r2SCAN run on Al₂Pt₈Rh (C2/m) finished: reflectance (450 nm) = 62 %, reflectance (550 nm) = 66 %, reflectance (633 nm) = 69 %, reflectance (650 nm) = 70 %
r2SCAN run on GaIrRuSi (F4̄3m) finished: mean Bader basin volume (Ru) = 15.1 Å³, mean Bader basin volume (Ir) = 17.9 Å³, mean Bader basin volume (Ga) = 9.6 Å³, mean Bader basin volume (Si) = 9.8 Å³
r2SCAN run on NpAlBa₂S₆ (Fm3̄m) finished: theoretical whole band gap of the insulating spin = 1.54 eV
r2SCAN run on Li2AgUSe4 (P2/m) finished: states at the Fermi level = 0.42 per eV per atom
r2SCAN run on AlPt₅Mg₄ (P4/mmm) finished: states at the Fermi level per eV per atom of its element (Pt 5d) = 0.20, states at the Fermi level per eV per atom of its element (Al 3p) = 0.28
r2SCAN run on InAuIrMg (P4mm) finished: formation energy = -0.34 eV/atom
r2SCAN+U run on Cr₂Sc₂O₇ (C2/m) finished: volume = 12.5 Å³/atom
r2SCAN run on PtNi₈La₂Ca (R3̄m) finished: magnetic moment = 0.16 μB/atom
r2SCAN run on Ga₅U₃ (Cmcm) finished: states at the Fermi level per eV per atom of its element (U 6d) = 0.40, states at the Fermi level per eV per atom of its element (U 5f) = 1.02, states at the Fermi level per eV per atom of its element (Ga 4s) = 0.016, states at the Fermi level per eV per atom of its element (Ga 4p) = 0.19
r2SCAN+U run on NpBa₂K₂O₆ (C2/m) finished: quadrupole coupling size (Ba) = 97.1 MHz, highest NQR line (Ba) = 50.3 MHz
r2SCAN+U run on CrV(P2O7)2 (P1) finished: electron effective mass = 3.40 m_e
HSE06 run on NaAg2SbS4 (I-42m) finished: theoretical least direct gap = 1.84 eV, theoretical band gap with spin-orbit coupling = 1.83 eV, theoretical least direct gap with spin-orbit coupling = 1.83 eV
r2SCAN run on InNbTa (I4mm) finished: nearest neighbours (Ta–Nb) = 2.80 Å, nearest neighbours (Nb–In) = 3.00 Å
r2SCAN run on InAg₂CaF₈ (P2/m) finished: mean spins with what they induce (Ag) = 0.50 μB
r2SCAN+rVV10 run on C₆H₁₆Br₄CuN₂ (P1̄) finished: energy above hull = 77 meV/atom, cohesive energy = 3.86 eV/atom, density = 2.51 g/cm³
r2SCAN run on AuCeO (P4/nmm) finished: theoretical band gap with spin-orbit coupling = 0.00 eV
r2SCAN+rVV10 run on ThRb₃Cl₇ (Cm) finished: mean Bader charge (Rb) = 0.87 e, mean Bader charge (Th) = 2.64 e, mean Bader charge (Cl) = -0.75 e
r2SCAN+rVV10 shifted to the HSE06 gap run on ordered RbMg₀.₅Cd₀.₅As (P4̄m2) finished: theoretical onset above band gap = 0.12 eV, onset of direct absorption at 10 per μm = 2.57 eV, direct absorption at 589 nm = 5.9 per μm, efficiency of an ideal solar cell 0.5 μm thick by direct absorption = 28.2 %
r2SCAN+rVV10 shifted to the HSE06 gap run on TcAgLiBr₆ (P3̄1c) finished: refractive index at 589 nm (across c) = 2.74, refractive index at 589 nm (along c) = 2.83
r2SCAN run on Ru₂VNbSb₂ (Pm) finished: electron mass (normal to the ab plane) = 0.46 m_e, electron mass (along b) = 0.50 m_e, electron mass (along a) = 0.51 m_e
r2SCAN+rVV10 run on thallium(I) tetrachlorogallate (P2₁/m) finished: electrons per atom (filled shells, Cl 3p) = 5.4, band centre from the valence band top (filled shells, Cl 3p) = -1.73 eV
r2SCAN run on HgCa₂Te₄O₁₀Cl₂ (P1̄) finished: nearest neighbours (Te–O) = 1.84 Å, nearest neighbours (Ca–O) = 2.28 Å, nearest neighbours (Hg–O) = 2.30 Å, nearest neighbours (Hg–Cl) = 2.67 Å
r2SCAN run on Mg2TiGa (P4/mmm) finished: volume = 18.0 Å³/atom
r2SCAN+rVV10 run on HgTl₃K₃Br₈ (R3̄m) finished: mean Bader charge (K) = 0.84 e, mean Bader charge (Tl) = 0.68 e, mean Bader charge (Hg) = 0.79 e, mean Bader charge (Br) = -0.67 e